Simulation summary

| crystal | space group | system | theory | result |
|---|---|---|---|---|
| Cd6S5Te | R3, rhombohedral | at a pressure of 4.5 GPa | DFT (PBEsol) | V/N 24.4 Å³/atom |
| C4H2N2O4 | P2_1/c, monoclinic | at a pressure of 3 GPa | rVV10 | theoretical bandgap energy 1.97 eV |
| CaAsO3 | R-3 | - | SevenNet-l3i5+D3(BJ) (machine-learned potential) | softest optical mode frequency at q = 0 (negative if unstable) 57.45 cm^-1 |
| Hf2ZrSn2Se10 | P-3m1 | -2% biaxial strain in the (0001) plane | HSE06+D3 | theoretical direct band gap 1.604 eV; elastic strain energy 9.166 meV per atom; mean in-plane normal stress in the tension-positive convention -2.973 GPa |